First-principles data

HSE06 gives the point defect Pt_i in c-Si (charge +1, spin 1/2, about C2h symmetry, nucleus: Si with 4 Si at 2.36 to 2.37 Å, 5.96 Å from the atom with the most spin, mean of 4 alike) (remark: probably depends on the cell's size; the isotropic part lacks core polarization) a ²⁹Si HFC Axx (principal value of smallest magnitude) of -0.27 MHz, a ²⁹Si hyperfine parameter A2 (principal values ordered by magnitude) of -0.47 MHz and a largest-magnitude principal component of A(²⁹Si) of -6.70 MHz. HSE06 gives the point defect N_Si in β-Si3N4 (charge -2, spin 1/2, about C1 symmetry, nucleus: Si with 4 N at 1.72 to 1.77 Å, 2.8 Å from the atom with the most spin) (remark: the isotropic part lacks core polarization) a ²⁹Si HFC Axx (principal value of smallest magnitude) of -5.13 MHz, a ²⁹Si hyperfine parameter A2 (principal values ordered by magnitude) of -6.13 MHz and a largest-magnitude principal component of A(²⁹Si) of -13.1 MHz. HSE06 predicts that B_Si–C_i in 4H-SiC (4H polytype, charge 0, spin 1/2, on the hexagonal site of Si, about Cs symmetry, nucleus: Si with 4 C at 1.87 to 1.94 Å, 2.94 Å from the atom with the most spin, mean of 2 alike) (remark: the isotropic part lacks core polarization) has a ²⁹Si HFC Axx (principal value of smallest magnitude) of -79.4 MHz, a ²⁹Si hyperfine parameter A2 (principal values ordered by magnitude) of -79.6 MHz and a largest-magnitude principal component of A(²⁹Si) of -96.4 MHz.